Calculated properties

Compound; Case; Method; Remark; Result
cleavage of the Si–Si bond in the Si cluster model Si(OH)3-SiH3 by aqueous F⁻; 3 additional explicit water molecules, 1 M etchant, associative mechanism; r2SCAN-D4/SMD//B3LYP-D4; "this method missed its lab check; the change with temperature is unreliable"; log10 of the Eyring rate per bond in s⁻¹ (80 °C, 1 mol/L of etchant) 4.3
aqueous Ge-Si scission with HF2⁻ as the etching species (GeH2(SiH3)-SiH3 cluster for SiGe); with 3 extra water molecules treated explicitly, 1 mol L⁻¹ etchant, direct pathway involving no adduct; DLPNO-CCSD(T)/CBS//B3LYP-D4 plus ωB97M-V/SMD solvation; "this method missed its lab check; the change with temperature is unreliable; ωB97M-V's barriers for Ge and SiGe are far above those from measured etch rates"; log10 of the Eyring rate per bond in s⁻¹ (80 °C, 1 mol/L of etchant) -14.8
the aqueous cleavage of the Si-H bond of Si(OH)-H on an edge of a ten-atom cage cut from silicon and capped with H, as on a (100) face (a cluster model of silicon) by F⁻; 3 further explicit waters, etchant at 1 mol/L, associative path; PBE0-D3(BJ)/SMD//B3LYP-D4; "this method missed its lab check; the change with temperature is unreliable"; log10 of the Eyring rate per bond in s⁻¹ (80 °C, 1 mol/L of etchant) -0.8
the aqueous cleavage of the Ge-Ge bond of Ge(OGeH3)3-GeH3 (a cluster model of germanium under its native oxide) by water; 3 further explicit waters, in pure water, associative path; PBE0-D3(BJ)/SMD//B3LYP-D4; "this method missed its lab check; the change with temperature is unreliable; ωB97M-V's barriers for Ge and SiGe are far above those from measured etch rates"; "log10 of the Eyring rate per bond in s⁻¹ (80 °C, in pure water) -10.9; log10 of the Eyring rate per bond in s⁻¹ (160 °C, in pure water) -8.2"
H3PO4-facilitated water attack on cluster-modeled SiO2 (Si(OH)F2-OSiH3) with Si-O bond rupture in an aqueous medium; 3 additional explicit water molecules, 1 M etchant, associative mechanism; r2SCAN-D4/SMD//B3LYP-D4; "this method missed its lab check; the change with temperature is unreliable"; "log10 of the Eyring rate per bond in s⁻¹ (80 °C, 1 mol/L of etchant) 3.6; log10 of the Eyring rate per bond in s⁻¹ (160 °C, 1 mol/L of etchant) 3.3"
the aqueous oxidation of the Si-Ge bond of Si(GeH3)(OH)2-GeH3 (a cluster model of SiGe) by H2O2 with NH3; 3 further explicit waters, etchant at 1 mol/L, its parts already together, multistep oxidation; LC-ωPBE-D3(BJ)/SMD//B3LYP-D4; "this method missed its lab check; the change with temperature is unreliable; ωB97M-V's barriers for Ge and SiGe are far above those from measured etch rates"; log10 of the Eyring rate per bond in s⁻¹ (80 °C, 1 mol/L of preassociated etchant) 1.9
aqueous cleavage of the Si-O bond of Si(OH)3-OH by HF with HCl; 3 additional explicit water molecules, 1 M preassociated etchant, associative pathway; DLPNO-CCSD(T)/CBS//B3LYP-D4 plus ωB97M-V/SMD solvation; "this method missed its lab check; the change with temperature is unreliable"; log10 of the Eyring rate per bond in s⁻¹ (80 °C, 1 mol/L of preassociated etchant) 2.4
aqueous Si–Ge oxidation reaction between H2O2 and the Si(SiH3)2(OH)–GeH3 molecular cluster model of SiGe; 3 additional explicit water molecules, 1 M etchant, stepwise oxidation; PBE0-D3(BJ)/SMD//B3LYP-D4; "this method missed its lab check; the change with temperature is unreliable; ωB97M-V's barriers for Ge and SiGe are far above those from measured etch rates"; log10 of the Eyring rate per bond in s⁻¹ (80 °C, 1 mol/L of etchant) -1.0
the aqueous cleavage of the Ti-N bond of Ti(OH)3-NH2 (a cluster model of the oxidised surface of a nitride of Ti) by F⁻; 3 further explicit waters, etchant at 1 mol/L, a path on which the metal first binds the new group; LC-ωPBE-D3(BJ)/SMD//B3LYP-D4; "this method missed its lab check; the change with temperature is unreliable; the metal has fewer neighbors than in many solids, so may react far more easily than its film; the metal may hold too few waters; ωB97M-V's barriers on metals are below measured ones"; log10 of the Eyring rate per bond in s⁻¹ (80 °C, 1 mol/L of etchant) 7.4
breaking of the Ge–F bond in Ge(OH)3-F by aqueous OH⁻; 3 additional explicit water molecules, 1 M etchant, associative mechanism; PBE0-D3(BJ)/SMD//B3LYP-D4; "this method missed its lab check; the change with temperature is unreliable"; log10 of the Eyring rate per bond in s⁻¹ (80 °C, 1 mol/L of etchant) 8.7
splitting of the Si(OH)2-Si bond by HF at a (100)-type edge atom of a water-solvated ten-atom silicon cage with dangling bonds saturated by hydrogen; 3 additional explicit water molecules, 1 M etchant, associative mechanism; ωB97M-V/C-PCM//B3LYP-D4; "this method missed its lab check; the change with temperature is unreliable; the vibrations don't confirm a saddle"; log10 of the Eyring rate per bond in s⁻¹ (80 °C, 1 mol/L of etchant) 0.7
hydrolysis of the Si–N bond in the silicon nitride cluster model SiF3-N(SiH3)2 by water in aqueous solution; neat H₂O, associative path, 3 added explicit H₂O; LC-ωPBE-D3(BJ)/SMD//B3LYP-D4; "this method missed its lab check; the change with temperature is unreliable; ωB97M-V's Si-N barriers are far below those from measured etch rates"; "log10 of the Eyring rate per bond in s⁻¹ (80 °C, in pure water) 7.0; log10 of the Eyring rate per bond in s⁻¹ (160 °C, in pure water) 6.8"